DFT results

Calculations on SbB3N4 [Imm2] (at 3 GPa) with rVV10 yield a density ρ of 3.501 g/cm³, a mean nearest-neighbour (NN) spacing of 1.482 Å and a ⟨dNN⟩ (Sb site, 3-fold coordination) of 2.252 Å.
Calculations on PbSi2C3 [P3m1] with DFT (PBE) yield a density ρ of 6.368 g/cm³, a mean nearest-neighbour (NN) spacing of 1.939 Å, a unit cell dimension a of 3.309 Å, a c-axis lattice parameter of 8.234 Å and a ⟨dNN⟩ (Pb site, 4-fold coordination) of 2.199 Å.
Calculations on FeNi2O4 [Fd-3m] (+1.5% biaxial strain in the (001) plane) with DFT (PBE) (remark: doubtful) yield a density ρ of 5.891 g/cm³, a mean nearest-neighbour (NN) spacing of 1.855 Å, a shortest O–X distance (X in the first shell) of 1.806 Å, a distance from O to its farthest first-shell neighbor of 2.016 Å and a strain along the (001) plane normal of -2.538 %.
Calculations on spinel cadmium indate [Fd-3m] (+1.5% uniaxial strain along [110]) with DFT (PBE) yield a density ρ of 6.606 g/cm³, a mean nearest-neighbour (NN) spacing of 2.214 Å, a shortest Cd–X distance (X in the first shell) of 2.235 Å, a distance from Cd to its farthest first-shell neighbor of 2.243 Å and an avg. transverse strain εT of -0.505 %. In the lab, unstrained CdIn2O4 (spinel, Fd-3m) shows a density of 6.92 g/cm³ (powder).